Ca2ScNi3As4 (P-4m2) by DFT (r2SCAN) => volume per atom 17.7 Å^3/atom
CrAmI6 (C2/m) by r²SCAN+U+rVV10 => volume per atom 40.5 Å^3/atom
CdAlRhO4 (P4_122) by DFT (r2SCAN) => volume per atom 11.2 Å^3/atom
Cu6AsSe2 (C2/c) by DFT (r2SCAN) => volume per atom 16.0 Å^3/atom
CaMgTi2O6 (R3) by DFT (r2SCAN) => volume per atom 11.1 Å^3/atom
U3Si2 (P4/mbm) by DFT (r2SCAN) => volume per atom 21.9 Å^3/atom
Rb3PbZn2F9 (P-3m1) by DFT (r2SCAN) => volume per atom 16.1 Å^3/atom
Zn4FeSe5 (R3m) by DFT (r2SCAN) => volume per atom 22.7 Å^3/atom
Ce2PtP2O (C2/m) by DFT (r2SCAN) => volume per atom 19.5 Å^3/atom
Ag2ZnF8 (P4/mcc) by DFT (r2SCAN) => volume per atom 13.4 Å^3/atom
Ni14CuIn (Amm2) by DFT (r2SCAN) => volume per atom 11.2 Å^3/atom
CdInSnCl5 (C2/c) by r²SCAN+rVV10 => volume per atom 30.6 Å^3/atom
RbScPuBr6 (P-31c) by r²SCAN+rVV10 => volume per atom 36.9 Å^3/atom
Rb2PtNpO6 (I4/mmm) by DFT (r2SCAN) => volume per atom 16.9 Å^3/atom
Ta2Ni9Ir (P-1) by DFT (r2SCAN) => volume per atom 12.0 Å^3/atom
Ca3PdAg2 (Cmmm) by DFT (r2SCAN) => volume per atom 23.8 Å^3/atom